At the r2SCAN+rVV10 level, tetragonal Ca4MnS5 [I-4, No. 82] shows a shear modulus of 7 GPa and a Young's modulus of 21 GPa.